DFT results

We ran DFT (LDA) on ordered In₀.₇₅Ga₀.₂₅Se₀.₂₅S₀.₇₅ [#6] (remark: doubtful: it includes the strain energy of another functional's geometry) and found that its energy of mixing from In3GaSe4 and In3GaS4 in the Pm structure is 3.262 meV/atom.